Crystal & Case & Theory & Remark & Gibbs energy of reaction at 25 °C [kJ/mol] \\
\hline
aqueous reaction HF + H16GeO2Si9 (SMILES [OH][Ge]1([OH])[SiH]2[SiH2][SiH]3[SiH2][SiH]([SiH2]2)[SiH2][SiH]1[SiH2]3) → H17FGeO2Si9 (SMILES [OH][Ge]([OH])([F])[SiH]1[SiH2][SiH]2[SiH2][SiH2][SiH2][SiH]([SiH2]2)[SiH2]1) & undissociated solutes at 1 mol L⁻¹ in pure water, no explicit solvent molecules & r2SCAN-D4/SMD//B3LYP-D4 & checked against only a few measurements; the continuum hydrates HF too weakly & -30.5 \\